First-principles data

## bare rhodium (111) substrate, band of the symmetric Rh-F stretch of F bonded to three Rh (one mode per cell) at the reacting site before the step F* + BF2* → BF3 (earlier: BF3 dissociates at its bond to F), cell covering 1.0 square nanometres
r²SCAN+rVV10 results
avg. bond length (stretching bonds): 2.213 Å
Cartesian force constant of the bonded pair projected onto the bond axis: 2.9 eV/Å²

## pristine monoclinic ZrO2(-111), O atom (bonded to 2 O, and to Zr of the surface) of intact adsorbed O3, adsorption density 0.75 nm⁻²
r²SCAN on r²SCAN+rVV10 geometries results
initial-state Bader charge of O (no core hole): -0.11 e

## rock-salt magnesia, interstitial As (As_i), defect charge of +3
HSE06 (partly with r²SCAN force constants) + T-matrix results
remark: not checked against measurements; the defect's scattering is probably a little low; a charged defect's resonance can depend on the cell's size
minimum resonant phonon-scattering frequency, sharp or broad, from the phase shifts δ(ω): 4.3 THz

## one C atom on free-standing graphene with a four-atom hole (one C and its three neighbours), position: landing site
RPBE-D3(0) on r²SCAN+rVV10 geometries results
remark: bonds of the sheet break open
total magnetic moment: 1 Bohr magnetons

## a-InZnO (In:Zn = 1:3), Zn atom (bonded to 4 O and 1 H; to 4 O without the defect; 1.83 Å from the defect) at interstitial H (charge -1; as H on metal; nearest metals Zn at 1.5 Å, Zn at 1.8 Å, Zn at 2.1 Å, Zn at 2.7 Å and Zn at 3.1 Å)
r2SCAN results
remark: such values missed their lab check; a learned potential made the glass; usually not the lowest form at this charge
C_Q (e²qQ/h) of ⁶⁷Zn: -18.2 MHz
quadrupolar asymmetry parameter η_Q: 0.85

## OH-terminated α-cristobalite SiO2(101) with 4.9 single Si-OH groups per nm², band of the antisymmetric deformation of CH3 bonded to N (12 modes per cell) at the reacting site after the step O-H* + HfCp(NMe2)3 → O-Hf(NMe2)3* + CpH, cell covering 1.6 square nanometres
r²SCAN+rVV10 results
remark: not checked against measurements; the product may have lower forms
out-of-plane IR intensity per cell: 24 km/mol

## molybdenum monocarbide (P-6m2, hexagonal), C-site Rh (RhC)
r2SCAN results
Rh Bader charge: -0.56 e
atomic magnetic moment of rhodium: 0 Bohr magnetons
defect relaxation volume: 13.9 Å³
shortest rhodium-molybdenum distance: 2.29 Å
shortest rhodium-carbon distance: 2.40 Å

## diamond-cubic germanium (Fd-3m, cubic), interstitial F (F_i), at the measured lattice, charge -1, Td symmetry, atom: the defect's F, with 10 Ge as neighbours
r2SCAN results
remark: the cell may be too small; may depend on the cell's size and k-points
largest eigenvalue of the on-site force-constant matrix (all other atoms held fixed): 2.69 eV/Å²
second-largest eigenvalue of the single-atom Hessian (all other atoms frozen): 2.69 eV/Å²
on-site force constant along the softest direction (all other atoms fixed): 2.68 eV/Å²

## C54-type TiSi2(001), clean and reconstructed, after N adsorption at 7.7 nm⁻², reaction 1/2 N2(g) → N(surface), simulation cell with a 1.57 nm² cross-section parallel to the surface
rev-vdW-DF2//r²SCAN+rVV10 results
remark: not checked against measurements; a rebuilt layer, which a real surface needn't reach
average ΔE of reaction over the coverage range from zero to the present coverage: -1.47 eV
mean ΔE_rxn from 5.1 nm⁻² up to this coverage: -1.31 eV

## Si–N bond cleavage by aqueous OH⁻ in the silicon nitride cluster model SiF3-N(SiH3)2, no extra explicit waters, [etchant] = 1 mol/L, by an associative mechanism
ωB97M-V/SMD//B3LYP-D4 results
remark: this method missed its lab check; the change with temperature is unreliable; with so few waters the barrier may be far off; ωB97M-V's Si-N barriers are far below those from measured etch rates
ΔG‡ at 80 °C (maximum rise in G from the reactants or any prior minimum): 99.7 kJ/mol
lg(k/s⁻¹) per bond from Eyring theory at 80 °C and c(etchant) = 1 mol/L: -1.9

## β-Si3N4 (0001) surface without adsorbates, surface Si atom (bonded to 3 N, and to O of the adsorbate; 0.3 Å below the adsorbate-free surface's top heavy atom; one of 3 alike) beside intact adsorbed W(CO)6, adsorption density 0.67 nm⁻²
r²SCAN ΔSCF on r²SCAN+rVV10 geometries results
remark: its lab check passed, but had no case like this; the surface is metastable, as it has a lower form
E_B(Si 2p3/2) (adsorbate-free surface E_vac = 0, calibrated to one experimental line): 107.46 eV
Si 2p3/2 core-level shift with respect to the substrate line: 0.65 eV
Si 2p3/2 CLS in the initial-state approximation, relative to the substrate peak: 0.61 eV
relaxation contribution to the Si 2p3/2 chemical shift with respect to the substrate peak: 0.04 eV

## cubic BAs (F-43m), interstitial Zn, in the lowest form on its migration path
r2SCAN results
remark: not checked against measurements
elastic dipole P at charge +2, Fermi level at the valence band maximum, with P_ij = P δ_ij (positive for expansion of the host): 14.4 eV

## α-aluminium oxide, Ca–F defect pair (CaAl–FO), charge -1, spin 1/2, about C1 symmetry, nucleus: O with 4 Al at 1.82 to 2.04 Å, 2.03 Å from the atom with the most spin
r²SCAN on HSE06 geometries results
remark: this charge is never the stable one; in a test radical the isotropic part was over 25% off the all-electron value
¹⁷O isotropic hyperfine coupling constant: -155 MHz
¹⁷O anisotropic hfi parameter (A∥ − a)/2: -10.6 MHz

## the reaction MoH2(EtCp)2* → MoH2(EtCp)* + (EtCp)* on Mo(110)
harmonic transition-state theory on r²SCAN+rVV10//rev-vdW-DF2 results
remark: the same calculation in rev-vdW-DF2 missed its lab check on barriers; an adsorbate's ring lies on the surface, and has nearly left its metal; it probably has a faster way to split
log10(k_f/s⁻¹) at 200 °C: 8.5
log10(k_f/s⁻¹) at 300 °C: 9.3
log10(k_f/s⁻¹) at 400 °C: 9.8

## a-In–Ga–Zn–O with cation ratio In:Ga:Zn = 5:1:6, O atom (bonded to 2 In and 2 Zn; 2.30 Å from the defect) at an O vacancy with one H 2.5 Å away (charge -1; as H on metal; the missing O was bonded to 2 In and 2 Zn; the metals nearest to the vacant site are In at 1.6 Å, In at 1.9 Å, In at 2.5 Å, Zn at 2.5 Å and Zn at 2.8 Å)
HSE06 on r²SCAN geometries results
remark: such values missed their lab check; a learned potential made the glass; it may ionize in a larger cell; metals trap two of the electrons, and in HSE06 such forms are almost never as stable as charge +1; includes a lasting rearrangement of the glass
¹⁷O C_Q: 3.30 MHz

## hexagonal lanthanum(III) oxide (P-3m1, trigonal), O-site C (CO), N↑ − N↓ equivalent to 0 μB at q = +6 and 1 μB at q = +5, higher-lying local minimum at q = +5
DD-r²SCAN results
remark: it has rearranged away from the named sites; one charge is never the lowest (negative U); an unsure charge correction
(6+/5+) thermodynamic transition level above the valence band edge: 3.46 eV
(6+/5+) thermodynamic transition level below the conduction band edge: 2.58 eV

## near-interface V_O, monoclinic HfO2(001) on amorphous SiO2, 6.0 Å into the amorphous SiO2 from interface 1, total charge 0, reaction: Si-Si + NH3 → Si-NH2 + H-Si
r²SCAN+rVV10 results
remark: one path at one site in one model; not checked against measurements
E_IS − E(site⁰) − E(NH3, gas): -0.21 eV
E_TS relative to neutral site + NH3(g): 1.63 eV
FS energy referenced to the separated reactants, neutral site and gas-phase NH3: -0.59 eV

## an interstitial N2 molecule in amorphous InGaZnO4 (cooled at 270 K/ps)
HSE06 results
remark: a learned potential made the glass; not checked against measurements; a lower hop is often missed; one hop doesn't show how mobile it is
standard deviation of the lowest single-hop N2 migration barrier over void-adjacent sites in charge state 0: 0.98 eV

## antimony tritelluride, Te PKA, tetradymite structure, site with 6 Sb neighbours, 140 atoms, T = 0 K, r2SCAN+rVV10 lattice, knock-on along [-0.35 1 -0.65 0.03] at 36° to the closest bond direction, path passing 0.9 Å from the Te atom 4.2 Å ahead, one run, E_PKA = 10.9 eV
r²SCAN molecular dynamics results
PE at 7.97 fs, referenced to the perfect lattice: 0.22 eV
PE at 10.77 fs, referenced to the perfect lattice: 0.41 eV
PE at 16.46 fs, referenced to the perfect lattice: 0.99 eV
PE at 25.39 fs, referenced to the perfect lattice: 2.46 eV
PE at 35.35 fs, referenced to the perfect lattice: 4.34 eV
PE at 51.97 fs, referenced to the perfect lattice: 5.39 eV

## Ni(tmeda)Cl2* + Al(CH3)2* → Ni(tmeda)Cl* + Al(CH3)2Cl* on the Al-terminated NiAl(100) surface, tmeda: tetramethylethylenediamine
optB88-vdW//rev-vdW-DF2 results
remark: the same calculation in rev-vdW-DF2 missed its lab check; the barrier may be far too high, as the path may not begin at the reactant's lowest pose; only an estimate, as no saddle converged
activation energy relative to the separately adsorbed reactants: 0.89 eV

## a-In–Ga–Zn–O with cation ratio In:Ga:Zn = 2:1:2, O atom (bonded to 4 In; 3.81 Å from the defect) at an O vacancy holding one H (charge +1; as H on metal; the missing O was bonded to 1 In, 1 Ga and 1 Zn; nearest metals Ga at 1.9 Å, Zn at 2.2 Å, Zn at 2.7 Å, In at 3.0 Å and Ga at 3.7 Å)
LAK on r²SCAN geometries results
remark: such values missed their lab check; a learned potential made the glass
¹⁷O C_Q: -2.97 MHz

## V_As near the HfO2/GaAs(110) interface, 7.1 Å into the GaAs from interface 1, the upper (110) face of GaAs against HfO2, site bonded to 4 Ga
HSE06 results
remark: one site in one model; this method missed its lab check
isotropic part of the 69Ga hyperfine tensor at the atom with the largest spin, charge state +2: 167.1 MHz

## a-InGaO (In:Ga = 1:5), Ga atom (bonded to 4 O; to 5 O without the defect; 2.22 Å from the defect) at an O vacancy (charge +2; the missing O was bonded to 2 In and 2 Ga; nearest metals Ga at 1.7 Å, Ga at 2.2 Å, In at 2.5 Å, In at 2.9 Å and Ga at 3.1 Å)
r2SCAN results
remark: such values missed their lab check; a learned potential made the glass; includes a lasting rearrangement of the glass
⁷¹Ga C_Q: 16.6 MHz
quadrupolar asymmetry parameter η_Q: 0.27

## an extra Au atom in fluorosilicate glass (SiOF) with 7% F, mean over cells' lowest sites
DD-PBE0 on r²SCAN geometries results
remark: not checked against measurements; the glass is a bond-switching model; charge or spin leaves the guest in some cells; an electronic state is unsure; this method may prefer other sites; inside a band
(3+/2+) thermodynamic transition level above the valence band edge: -0.12 eV

## a-InZnO (In:Zn = 5:1), H atom (neighbours In at 1.91 Å (which has 5 O), In at 1.94 Å (5 O); nearest O at 2.67 and 2.80 Å) at interstitial H (charge -1; as H on metal; nearest metals In at 1.9 Å, In at 1.9 Å, In at 3.2 Å, In at 3.2 Å and In at 3.5 Å)
LAK on r²SCAN geometries results
remark: such values missed their lab check, which had only other elements; a learned potential made the glass; usually not the lowest form at this charge; includes a lasting rearrangement of the glass
²H NMR quadrupolar coupling parameter C_Q: 0.059 MHz
quadrupolar asymmetry parameter η_Q: 0.17

## aluminium (Fm-3m, cubic), silver as a solute on the (111) face, vicinal (332) face without reconstruction, 13.1 Å terraces separated by close-packed B ledges (triangular microfacets), one Ag solute per 8.5 Å of ledge, incorporated in place of an edge Al atom
PBEsol results
vertical position with respect to the bulk-terminated step edge (positive upward): -0.18 Å
signed horizontal distance from the ideal, unrelaxed step edge (downhill positive): -0.32 Å
shortest silver-aluminum distance: 2.65 Å

## wurtzite AlN (P63mc), B on Al's site next to Li on Al's site, charge 0, spin 1, about C1 symmetry
DD-PBE0 on HSE06 geometries results
spin population summed over all Al atoms: 0.01 electrons
spin population summed over all B atoms: -0.01 electrons
spin population summed over all Li atoms: 0.06 electrons
spin population summed over all N atoms: 1.95 electrons

## β-Ga2O3 (C2/m), Li on Ga's site next to Sn on Ga's site, charge +1, spin 1, on the Ga site with 4 O at a mean 1.84 Å and the Ga site with 6 O at a mean 2.00 Å, about Cs symmetry, nucleus: Ga with 4 O at 1.81 to 1.89 Å, 1.89 Å from the atom with the most spin, mean of 2 alike
HSE06 results
remark: the isotropic part lacks core polarization
principal value of A(⁶⁹Ga) closest to zero: -39.2 MHz
intermediate-magnitude principal value of the ⁶⁹Ga hyperfine tensor: -40.6 MHz
⁶⁹Ga principal hyperfine coupling constant (largest in magnitude): -41.5 MHz

## elementary step CuI* → Cu* + I* on the Al-terminated θ-CuAl2(001) surface pre-covered with 6.8 CH3 per nm², 1.46 nm² of surface per periodic cell
harmonic transition-state theory on r²SCAN+rVV10//rev-vdW-DF2 results
remark: the same calculation in rev-vdW-DF2 missed its lab check on clean surfaces' barriers; the surface itself rearranges; the layer rearranges into a higher form than its reference, and a lower one may exist; an adsorbed atom has sunk below the surface; no saddle, as the path falls straight to the products
base-10 logarithm of the per-site reverse rate constant in s⁻¹ at 300 °C and unit coverages: 7.7

## unsupported (001) nanosheet comprising 8 cationic layers of orthorhombic Pca21-HfO2, 1 O²⁻ relocated to the positive face from the negative face for every 52 Å², 1 by 2 surface cell, polar direction parallel to c
r²SCAN on r²SCAN+rVV10 geometries results
remark: not checked against measurements
ΔE_vac (P+ surface minus P− surface): -0.35 eV

## Ge/Ti co-doped tetragonal Hf0.5Zr0.5O2 (P42/nmc) with 3.12% Ge and 3.12% Ti on the cation sites, no applied stress, one SQS realization with cell contents Hf15Zr15GeTiO64
r2SCAN results
remark: the same calculation in r2SCAN+rVV10 missed its lab check
energy difference from the polar Pca2_1 phase, E − E(Pca2_1): 20.1 meV per formula unit

## Zn2SnO4 (P4122) with Ti on 12.5% of the Sn sites (1.5×10²¹ cm⁻³), periodic array of neutral dopants, at the undoped r2SCAN lattice, no spin-orbit coupling
HSE06 on r²SCAN geometries results
remark: not checked against measurements
shift of the valence band maximum on doping, referenced to the host atomic cores: 0.005 eV
spectral weight P_Km(k) of the valence band edge state: 98 %
projection of the VBM state onto Ti: 0.2 %
shift of the conduction band minimum on doping, referenced to the host atomic cores: 0.164 eV
band-unfolding weight of the CBM state: 95 %
atom-projected weight of Ti at the conduction band edge E_C: 0.6 %